Computed values

1. Ga4TeSeS2, sheet: vdW-DF (remark: doubtful: it includes the strain energy of another functional's geometry) enthalpy of mixing from the two-dimensional end members Ga2SeS and Ga2TeS of the same structure type -0.017 meV per atom
2. Ga8TeSe3S4, sheet: SevenNet-l3i5 (machine-learned potential) (remark: doubtful: the cell and its end members may not have kept one structure) enthalpy of mixing from the two-dimensional end members Ga2SeS and Ga2TeS of the same structure type -2.824 meV per atom